We ran r²SCAN on Zr3HfNa2N6 (Cm) and found that its formation energy is -1.6 eV per atom.